First-principles data

amorphous InGaZnO4 (cooled at 3 K/ps), O atom (neighbours Zn at 1.97 Å (which has 4 O), In at 2.08 Å (5 O), In at 2.17 Å (6 O)), defect-free, quenched sample 1, 1 eV broadening, energy scale calibrated to ZnO's measured peak | LAK with a full core hole on r2SCAN geometries (remark: such values missed their lab check; a learned potential made the glass) | rising-edge energy at 0.25 Mb in the O K-edge absorption spectrum: 530.92 eV | centre of gravity of the oxygen K-edge X-ray absorption spectrum over 528–548 eV: 538.30 eV | O K-edge XAS peak position (1st of 3 peaks): 533.9 eV | energy of the 2nd of 3 peaks in the O K-edge XANES: 538.9 eV | oxygen K-edge NEXAFS peak position (3rd peak out of 3): 546.7 eV